Task: estimate the transition-state theory on r2SCAN+rVV10 (no better than guessing on published processes) result for the initial uptake of bis(ethylcyclopentadienyl)ruthenium after the inhibitor 3-hexyne (100 Pa; a full layer wherever it stays) on bare Co(0001) against SiOCH (modelled by methylated amorphous SiO₂ with 2.8 Si-CH₃ and 1.4 OH per nm²) (P_prec = 10 Pa) (remark: this method missed its lab check on sticking probabilities; first steps on ideal surfaces, not a film's selectivity; one patch of a glass that a learned potential made; the limits are for a further step that takes 1 s or no time; the slab may have a lower form; this approach missed its lab check on selectivity; uptake on Co(0001) is rough; uptake on SiOCH may be too high).
Answer: lower estimate of log10 of the relative uptake rate, Co(0001) vs. SiOCH, at T = 150 °C -3.0 and upper limit of log10 of the uptake rate on Co(0001) over that on SiOCH at 150 °C 1.0